DFT results

crystal & system & functional & remark & result \\
\hline
β-phase Si$_3$N$_4$(0001) at coverages of 6.0 NH$_2$ nm⁻² and 6.0 NH nm⁻² & reaction N-AlMe(NH2)* + NH3 → N-Al(NH2)2* + CH4 (co-reactant's ligand exchange; following N-H* + AlMe3 → N-AlMe2* + CH4 and then N-AlMe2* + NH3 → N-AlMe(NH2)* + CH4; the grafted Al is bonded to one N and two NH2 of the surface), computational cell spanning 1.50 nm^2 & RPBE//r²SCAN+rVV10 & r2SCAN+rVV10 missed its lab check on barriers & activation energy E$_a$ measured from the adsorbed state 1.61 eV; TS energy relative to isolated reactants 1.47 eV; reverse energy barrier, maximum climb from a local minimum to a saddle point 2.67 eV \\
H-terminated Ge(100)-(2×1) (one H per dimer atom) & etch step (*Ge)2(*GeH)Ge(OH) + H2O(g) → (*Ge)(*GeH)Ge(OH)2 + *GeH (H2O breaking the Ge-Ge back bond), lateral cell size: 1.28 nm² & HSE06-D3(BJ)//r²SCAN+rVV10 with a ωB97M-V cluster correction & r2SCAN+rVV10 missed its lab check on barriers & E$_a$ (from the adsorbed state) 1.84 eV; TS energy relative to isolated reactants 1.36 eV; backward activation energy E$_a$,b 0.92 eV \\
α-cristobalite SiO$_2$(101) terminated by 4.9 non-geminal single silanol groups per nm² & reaction O-H* + O-SiCl3* → (O)2SiCl2* + HCl (later ligand exchange; following O-H* + SiCl4 → O-SiCl3* + HCl; the grafted Si is bonded to one O of the surface), 1.63 nm² simulation cell & r²SCAN+rVV10 & this method missed its lab check on barriers & activation energy 1.43 eV; E$_b$,rev referenced to the adsorbed products 1.50 eV \\
β-ZrF$_4$ (100) surface & ligand transfer F* + HBr → Br* + HF, which hands Br to a top Zr atom (originally bonded to 6 F), in-plane supercell area: 1.54 nm2 & ωB97M-V//r²SCAN+rVV10 & r2SCAN+rVV10 missed its lab check on barriers; a barrierless path may exist & E$_a$ from the adsorbed state 0.69 eV; transition state energy with respect to the separated reactants 0.12 eV; reverse barrier height referenced to the adsorbed products 0.31 eV \\
H/Si$_{0.5}$Ge$_{0.5}$(100)-(2×1) with 1 H on every dimer atom & reaction Si-H* + InMe3 → Si-InMe2* + CH4 (ligand exchange on a hydrogen-ended surface), 1.22 nm² simulation cell & RPBE//r²SCAN+rVV10 & not checked against measurements; one random arrangement of the alloy & E$_a$ from the adsorbed state 1.20 eV; E$_{TS}$ relative to separated reactants 1.53 eV; E$_b$,rev referenced to the adsorbed products 2.21 eV; overall energy barrier including desorption (largest rise from any state to a later one) 1.53 eV \\
Si(100)-(2×1), with one F on each dimer atom & etch step (*Si)SnF3 → *SiF + SnF2(g) (SnF2 leaving; once the site has reacted with 2 F2; Sn in place of the reacting Si atom), 1.18 nm² cell & rev-vdW-DF2//r²SCAN+rVV10 & r2SCAN+rVV10 missed its lab check on barriers & activation energy 0.31 eV; overall energy barrier (largest increase from any state to a subsequent one, including desorption) 1.02 eV \\
hydroxylated monoclinic HfO$_2$($\bar{1}$11) surface bearing 2.3 terminal OH and 2.3 bridging OH per nm² & reaction O-AlMe2* + H2O → O-AlMe(OH)* + CH4 (co-reactant's ligand exchange; following O-H* + AlMe3 → O-AlMe2* + CH4; the grafted Al is bonded to one O and one OH of the surface), computational cell spanning 1.31 nm^2 & r²SCAN+rVV10 & this method missed its lab check on barriers; a higher saddle may lie on the way; the barrier may be largely the molecule's release from another site & activation energy E$_a$ measured from the adsorbed state 0.99 eV; TS energy relative to isolated reactants -0.46 eV; reverse activation barrier E$_a$,r with respect to the adsorbed products 2.18 eV \\
amorphous InGaZnO4 & reaction Ga-O + NH3 → Ga-NH2 + H-O of one molecule with one Ga-O bond, at the bond with the lowest transition state found & r²SCAN on r²SCAN+rVV10 geometries & barely checked against measurements; a learned potential made the glass; probably about 0.2 eV too low, to judge by coupled cluster on molecules; the search is unsure in glasses with a metal; includes the molecule's move from another atom, where it may react more easily & E$_{TS}$ − E(lowest state of the molecule beside the bond) 1.04 eV \\